IrMoP (Pnma, orthorhombic) | DFT-r2SCAN | real part of the dielectric constant at a wavelength of 633 nm: 12 | imaginary part of the dielectric constant at a wavelength of 633 nm: 30
CePb2Tl3Te6 (C2/m, monoclinic) | r2SCAN+rVV10 | occupied Te 5p band center relative to the Fermi level: -1.70 eV
Sc3Hf3FeTe2 (Amm2) | DFT-r2SCAN | plasma frequency ωp: 2.56 eV | √⟨v_F²⟩: 2.78 ×10⁵ m/s | λ × ρ0: 22.4 ×10⁻¹⁶ Ω m² | min. plasma freq.: 1.62 eV | largest intraband plasma frequency: 3.73 eV | product of resistivity and electron mean free path along the most favourable axis: 11.1 ×10⁻¹⁶ Ω m²
Sc2Mg2Ag3 (R-3m) | DFT-r2SCAN | plasma frequency ωp: 3.39 eV | √⟨v_F²⟩: 4.31 ×10⁵ m/s | λ × ρ0: 19.5 ×10⁻¹⁶ Ω m² | min. plasma freq.: 3.10 eV | largest intraband plasma frequency: 3.91 eV | product of resistivity and electron mean free path along the most favourable axis: 15.0 ×10⁻¹⁶ Ω m²